Calculated properties

1. NiPtHf2Ge2 (Cm, #8): r²SCAN volume 17.8 Å³/atom
2. Pt5Pd7Nb4 (Cm, #8): PBEsol volume 15.1 Å³/atom
3. Zn5CdSe4TeS (P3, #143): SevenNet-l3i5 (machine-learned potential) volume 25.0 Å³/atom
4. In2ZnBa5 (Pbam, #55): r²SCAN volume 41.7 Å³/atom
5. Sn2AuNi (Pmmn, #59): r²SCAN volume 20.0 Å³/atom
6. YClBr2 (C2/m, #12): PET-MAD-S 1.6+D3(BJ) (machine-learned potential) volume 33.8 Å³/atom
7. Au4Pd4Pt (I4/mmm, #139): EAM (force field) volume 15.7 Å³/atom
8. Ti2CaN3 (Immm, #71): PBEsol volume 11.6 Å³/atom
9. Al3Ni2Ta (P4/mmm, #123): r²SCAN volume 13.3 Å³/atom
10. La4SrSe5 (I4/mmm, #139): PET-OMAD-S (machine-learned potential) volume 27.6 Å³/atom
11. AlNiSc (P-62m, #189): PBEsol volume 15.5 Å³/atom
12. WRu3CoSi5 (P4mm): r²SCAN volume 12.3 Å³/atom